First-principles data

At the optB88-vdW//r2SCAN+rVV10 level, the reaction AlMe3 → AlMe2* + Me* (AlMe3 = trimethylaluminium) at a full inhibitor layer of butanethiol (bound by BuSH → C4H9S* + ½ H2; 5.7 per nm²) on bare Ru(0001) slab (lateral cell area: 1.57 nm²) (remark: not checked against measurements; the inhibitors move aside, over an unknown barrier; the top may be a constrained point on the way into the layer) shows an E<sub>TS</sub> − E(separated reactants) of 1.54 eV.
At the r2SCAN meta-GGA level, slip by 1/6[11-2] on (111) in GaAs [F-43m] (in the glide set, under 2% tensile biaxial strain in the plane) (remark: not checked against measurements) shows an unstable stacking-fault energy, relaxed only along the normal of 1222 mJ/m², a fractional slip displacement at the energy maximum, relaxed only along the plane normal of 0.5, a peak restoring shear stress from the GSFE curve, normal-only relaxation of 16.84 GPa and a γ-surface energy at the full slip vector, atoms relaxed only perpendicular to the slip plane of 65.1 mJ/m².
According to a mean-field microkinetic model on optB88-vdW//rev-vdW-DF2 (worse than guessing on published processes), Rh(acac)(cod)/O<sub>2</sub> thermal ALD of Rh on the Rh(111) substrate with an added NH<sub>3</sub> step at the end of each cycle (doses: 10 Pa for 2 s then 100 Pa for 10 s then 100 Pa for 10 s, with 5 s purges, acac: acetylacetonate, cod: 1,5-cyclooctadiene) (remark: this model missed its lab check; the model has no sink for the precursor's carbon, so any that stays limits growth; self-limited growth) has a net Rh GPC at 200 °C of 1.1 atoms/nm², a net Rh GPC at 300 °C of 1.9 atoms/nm² and a net Rh GPC at 400 °C of 1.7 atoms/nm².
At the transition-state theory on r2SCAN+rVV10 level, the reaction O-H* + Si3H8 → O-SiH2(SiH3)* + SiH4 on amorphous SiO2 with 4.1 OH per nm² (1.45 nm² cell, gas at 10 Pa) (remark: this method missed its lab check on sticking probabilities; one patch of a glass that a learned potential made; the slab has a lower form; with estimated vibrations) shows a log10 of the site-normalized net reaction rate in s⁻¹ at 150 °C, with competing channels neglected of -15.5, a log10 of the site-normalized net reaction rate in s⁻¹ at 250 °C, with competing channels neglected of -12.8, a log10 of the site-normalized net reaction rate in s⁻¹ at 350 °C, with competing channels neglected of -11.0 and a log10 of the site-normalized net reaction rate in s⁻¹ at 450 °C, with competing channels neglected of -9.6.
At the ωB97M-V//ωB97X-D3(BJ) level, the oxygen-transfer redox reaction RhCl(PF3)(g) + N2O(g) → RhOCl(PF3)(g) + N2(g) shows an Eckart κ(T) for the highest transition state at T = 100 °C of 1.3, an Eckart κ(T) for the highest transition state at T = 200 °C of 1.1, an Eckart κ(T) for the highest transition state at T = 300 °C of 1.1 and an Eckart κ(T) for the highest transition state at T = 400 °C of 1.1.
At the r2SCAN meta-GGA level, a Zn atom (bonded to 4 O at 1.92 to 2.07 Å) in a-InGaZnO (In:Ga:Zn = 1:1:2) (sample 5, generated by quenching, no defect introduced) (remark: such values missed their lab check; a learned potential made the glass) shows a ⁶⁷Zn NMR quadrupolar coupling parameter C_Q of -20.5 MHz and an asymmetry parameter of the nuclear quadrupole interaction of 0.15.
At the PBE0-D3(BJ)/SMD//B3LYP-D4 with no outer waters level, the aqueous equilibrium [Zn(H2O)6]²⁺ + C2H3N ⇌ [Zn(C2H3N)(H2O)5]²⁺ + H2O (ligand, in any protonation state: acetonitrile) (remark: the same calculation in ωB97M-V/SMD missed its lab check; the method's mean absolute error on like measurements is 8.8 log units) shows a log₁₀ K<sub>bind</sub> (25 °C) of -0.1.
According to G0W0@r2SCAN + r2SCAN relaxation energies, substitutional Ni on the Ga site (NiGa) in GaP (remark: less sure for a partly filled d or f shell; a charge may not be stable; not converged with the cell's size; not checked against measurements) has a (2-/3-) charge transition level above the VBM of 2.46 eV.